Computed values

transition-state theory on ωB97M(2)//PBE0-D3(BJ) gives the gas-phase reaction TeH(OEt) → TeH(OH) + C2H4 (remark: not checked against measurements) a log10 of the first-order rate coefficient at the high-pressure limit, in s⁻¹, at 200 °C of -14.5, a log10 of the first-order rate coefficient at the high-pressure limit, in s⁻¹, at 300 °C of -9.6 and a log10 of the first-order rate coefficient at the high-pressure limit, in s⁻¹, at 400 °C of -6.1.